Simulation summary

| compound | symmetry | case | functional | remark | formation energy from the elements [eV per atom] |
|---|---|---|---|---|---|
| BaAu2SiS3Se | C2 | C2 order with 50% unlike pairs | LDA | doubtful: it includes the strain energy of another functional's geometry | -0.8 |